ωB97X-D3(BJ) predicts that the reactant complex of the gas-phase reaction Hf(CH3O)3Cp + SiH(OSiH3)3 → HfH(CH3O)3 + Si(OSiH3)3(cyclo[CHCHCHCHCH]) (singlet; second reactant: a molecular model of a hydride; surface modeled: silica) has a d(Hf–C) for the bond broken by the reaction of 2.49 Å, a Mayer bond index of the Hf-C bond that the reaction cleaves of 1.75, a d(Si–H) for the bond broken by the reaction of 1.47 Å, a Mayer bond index of the Si-H bond that the reaction cleaves of 0.97, a d(Hf–H) for the bond formed by the reaction of 3.50 Å and a bond order (Mayer) of the Hf–H bond formed on going from reactants to products of 0.00.